DFT results

HSE06 + spin-orbit coupling run on Ge–Hg₀.₂₅Zn₀.₇₅S₀.₅Te₀.₅ heterointerface, strained to GaAs₀.₈₁₂₅Sb₀.₁₈₇₅ (110) (remark: this method failed a lab check: barrier for electrons) finished: electron barrier from the first layer into the second = 0.251 eV
r2SCAN+rVV10 run on Mg (0001)/1L-PbI₂ finished: unrelaxed work of separation = 0.193 J/m², spacing = 3.67 Å, work function of the contact = 3.91 eV, change of vacuum level on adding the sheet = -0.0565 eV
r2SCAN+rVV10 run on Ta₂Si (101) on AlGaN₂ (010) [wurtzite (10-10)], lattice match 2 finished: shortest distance across = 1.86 Å, interface dipole = -0.237 eV
r2SCAN+rVV10 with HSE06 band edges run on NaF (100)/LaVO₄ (010) heterojunction, lattice match 2 finished: valence offset (film less substrate) = -1.05 eV, conduction offset (film less substrate) = 2.66 eV
r2SCAN+rVV10 with HSE06 band edges run on interface between Ta (110) and MgF₂ (110) finished: electron barrier = 2.66 eV
r2SCAN+rVV10 run on BaNbO₃ (100) on Cu₃Sn (001) finished: work of separation = 1.31 J/m², shortest distance across = 2.15 Å, contact potential = -2.03 eV
DFT (r2SCAN) run on InRh₃Sn (R3̄m, #166) finished: density = 10.15 g/cm³, energy above competing phases = 109 meV/atom, cohesive energy = 4.72 eV/atom, states at Fermi level = 0.78 per eV per atom
r2SCAN+rVV10 run on interface between TiN (001) and KTaO₃ (110) (remark: this method failed a lab check: a work of adhesion's change between two substrates) finished: work of separation = 0.930 J/m², work of adhesion (at most twice the metal's surface energy) = 0.932 J/m², contact angle = 119 degrees